DFT results

Q: What does hybrid DFT (HSE06) give for Sc4Sb3Se [Cmmm] (remark: doubtful: it includes the strain energy of another functional's geometry)?
A: The E_f is -1.29 eV per atom.

Task: estimate the MACE-MPA-0 (machine-learned potential) result for Sn5HgSe6 [C2/m].
Answer: E_f -0.39 eV per atom

Q: What does r2SCAN+D3(BJ)-ATM give for K2Tl3 [I4/mmm]?
A: The E_f is -0.11 eV per atom.

Q: What does rev-vdW-DF2 give for ZrSn2PtSe8 [P2/m]?
A: The E_f is -0.55 eV per atom.

Q: What does rev-vdW-DF2 give for AgWP2S6 [P2/c]?
A: The E_f is -0.36 eV per atom.

Task: estimate the DFT-PBEsol result for Sr2GeS3 [C2/c].
Answer: E_f -1.51 eV per atom

Task: estimate the DFT (LDA) result for BaPbTeO6 [P312] (remark: doubtful: it includes the strain energy of another functional's geometry).
Answer: E_f -1.83 eV per atom

Task: estimate the DFT (LDA) result for TiSiC2 [P63mc].
Answer: E_f -0.07 eV per atom

Q: What does rev-vdW-DF2 give for ordered InSe0.5S0.5 [Cm]?
A: The E_f is -0.54 eV per atom.

Task: estimate the hybrid DFT (HSE06) result for Pt3Cu3Ga2 [Pmmm].
Answer: E_f -0.53 eV per atom

Q: What does DFT-PBEsol give for Pd2Co3Pt2Ni [I-4m2]?
A: The E_f is -0.01 eV per atom.

Task: estimate the DFT-PBEsol result for SrBiF5 [Immm].
Answer: E_f -2.95 eV per atom